{"compound": "TiNb3Ga4", "space_group": "Pmm2", "method": "r2SCAN+SOC", "density of states within about 0.2 eV of the Fermi level [states/eV per atom]": 0.383}
{"compound": "Ag2BiScSe4", "space_group": "Amm2", "method": "PBE0", "calculated smallest direct gap [eV]": 2.168, "median energy of the optical transitions [eV]": 4.959}
{"compound": "AgCo4Rh3", "space_group": "Pmm2, orthorhombic", "method": "r2SCAN meta-GGA", "volume [Å³/atom]": 13}
{"compound": "MnPt7", "space_group": "I4/mmm", "system": "+0.75% uniaxial strain along [001]", "method": "r2SCAN meta-GGA", "density of states within about 0.4 eV of the Fermi level [states/eV per atom]": 1.037, "largest spin moment on one atom [μB]": 4.141}
{"compound": "ZrHf2PtS8", "space_group": "P3m1", "method": "r2SCAN meta-GGA", "calculated band gap [eV]": 0.9}
{"compound": "AsNi6Ta", "space_group": "P4/mmm, tetragonal", "method": "r2SCAN-L", "remark": "doubtful: it includes the strain energy of another functional's geometry", "formation energy [eV/atom]": -0.2}
{"compound": "BiO6PSr2", "space_group": "Cmc21, orthorhombic", "system": "cell parameters taken from Ca2BiPO6", "method": "mBJ", "calculated band gap [eV]": 4.6}
{"compound": "Sn2Zn2TeSSe2", "space_group": "P3m1", "system": "at 6 GPa", "method": "rev-vdW-DF2", "volume [Å³/atom]": 24}
{"compound": "AlIn3N2P2", "space_group": "Pmm2, orthorhombic", "method": "GGA-PBEsol", "formation energy [eV/atom]": -0.1}
{"compound": "Ti3VSi2N2", "space_group": "P-3m1", "method": "GGA-PBEsol", "density of states within about 0.4 eV of the Fermi level [states/eV per atom]": 0.491}
{"compound": "CaMnO6W", "space_group": "P312, trigonal", "method": "r2SCAN meta-GGA", "bulk modulus [GPa]": 119}
{"compound": "S2Sn", "space_group": "R-3m, rhombohedral", "system": "external pressure of 2 GPa", "experimental value": "S2Sn (2H, P-3m1) at ambient pressure: band gap 2.2 eV (indirect)", "method": "HSE06+D3(BJ)", "calculated band gap [eV]": 2.1}
{"compound": "LaOSi", "space_group": "R-3m, rhombohedral", "method": "MS1", "formation energy [eV/atom]": -2.2}
{"compound": "NiGe4", "space_group": "P3121", "method": "SevenNet-0 (machine-learned potential)", "elastic constant C44 [GPa]": 19.30, "Poisson's ratio (Hill average)": 0.398, "longitudinal speed of sound in a polycrystal [km/s]": 3.833, "transverse speed of sound in a polycrystal [km/s]": 1.576, "elastic Debye temperature [K]": 205.4}
{"compound": "Ge3Pb3Si2", "space_group": "R3m, rhombohedral", "method": "GGA-PBEsol", "volume [Å³/atom]": 27}
{"compound": "KO2Y", "space_group": "P63/mmc, hexagonal", "system": "external pressure of 10 GPa", "method": "TASK", "calculated band gap [eV]": 5.9}
{"compound": "LaV2Si2C", "space_group": "P4/mmm", "method": "r2SCAN meta-GGA", "density [g/cm³]": 5.535, "mean distance to the nearest neighbour [Å]": 2.327, "lattice constant a [Å]": 4.074, "lattice constant c [Å]": 5.586, "mean distance from the V site to its 2 nearest neighbours [Å]": 2.037}
{"compound": "IPtSr2", "space_group": "P21/m, monoclinic", "method": "vdW-DF2", "remark": "doubtful: it includes the strain energy of another functional's geometry", "formation energy [eV/atom]": -1.5}
{"compound": "wurtzite CdSe", "space_group": "P63mc", "experimental value": "band gap 1.7 eV (bulk)", "method": "r2SCAN meta-GGA", "calculated band gap [eV]": 1.1}
{"compound": "Ca3Cu2O5", "space_group": "Immm, orthorhombic", "system": "under biaxial strain of +0.5% in the (010) plane", "method": "GGA-PBEsol", "density of states within about 0.2 eV of the Fermi level [states/eV per atom]": 0.234, "energy relative to the unstrained cell [meV/atom]": 0.296, "mean in-plane stress, positive in tension [GPa]": 1.127}
{"compound": "CdLi2Tl", "space_group": "F-43m, cubic", "method": "GGA-PBEsol", "density of states within about 0.2 eV of the Fermi level [states/eV per atom]": 0.254, "mean Fermi velocity [10⁵ m/s]": 10.97, "shear modulus (Hill average) [GPa]": 18.59, "Young's modulus (Hill average) [GPa]": 47.96, "elastic constant C11 [GPa]": 46.16, "elastic constant C12 [GPa]": 34.07}
{"compound": "Ga6AlPSb6", "space_group": "Imm2", "system": "-3% biaxial strain in the (001) plane", "method": "r2SCAN meta-GGA", "hole mass (harmonic mean over directions) [m_e]": 0.175, "energy relative to the unstrained cell [meV/atom]": 16.20, "mean in-plane stress, positive in tension [GPa]": -3.286}
{"compound": "Ga2In2SSe3", "space_group": "Pm, monoclinic", "system": "under biaxial strain of -1.2% in the (001) plane", "method": "r2SCAN+rVV10", "calculated band gap [eV]": 1.4}
{"compound": "bcc In", "experimental value": "In (fct, I4/mmm): bulk modulus 41.1 GPa", "method": "vdW-DF2", "bulk modulus [GPa]": 17}
{"compound": "Ru7V6", "space_group": "R-3m, rhombohedral", "method": "GGA-PBEsol", "volume [Å³/atom]": 13}
{"compound": "LaNaO8SSe", "space_group": "P3m1, trigonal", "method": "HSE06 hybrid DFT", "calculated band gap [eV]": 6.0}
{"compound": "CaLa3Pt2Si2", "space_group": "P1", "method": "HSE06 hybrid DFT", "remark": "doubtful: it includes the strain energy of another functional's geometry", "energy relative to the Pm order [meV/atom]": 3.852}
{"compound": "AgMnNaTe2", "space_group": "F222, orthorhombic", "method": "SevenNet-l3i5 (machine-learned potential)", "highest zone-centre vibration of the computed cell [cm⁻¹]": 141.6}
{"compound": "Tl2Sc2Bi2S", "space_group": "I4/mmm", "method": "r2SCAN+rVV10", "volume [Å³/atom]": 30}
{"compound": "Co3IrMoNi3", "space_group": "P-4m2, tetragonal", "method": "HSE06 hybrid DFT", "remark": "doubtful", "volume [Å³/atom]": 12}
{"compound": "Cu2Ni7", "space_group": "P-62m, hexagonal", "method": "GGA-PBEsol", "magnetic moment [μB/atom]": 0.4}
{"compound": "Fe15Pt", "space_group": "Pm-3m, cubic", "method": "AM05", "remark": "doubtful: it includes the strain energy of another functional's geometry", "formation energy [eV/atom]": 0.0}